Computed values

Q: What does r2SCAN give for AlAu$_2$B$_4$SiV$_8$ in Imm2?
A: The mean bond length at the Si site for 12-fold coordination is 2.789 Å.

Q: What does r2SCAN give for AlNi$_2$Si$_3$TaTi in Pmm2?
A: The mean bond length at the Si site for 12-fold coordination is 2.720 Å.